| crystal | space group | case | functional | remark | result |
|---|---|---|---|---|---|
| PbSnSeTe | No. 160 | -1.2% uniaxial strain parallel to [0001] | hybrid DFT (HSE06) | - | calculated smallest direct gap 0.482 eV |
| Al8EuBa | No. 65 | - | MACE-MPA-0 (machine-learned potential) | without LO-TO splitting | highest phonon wavenumber at q = 0 (without LO–TO splitting) 346 1/cm |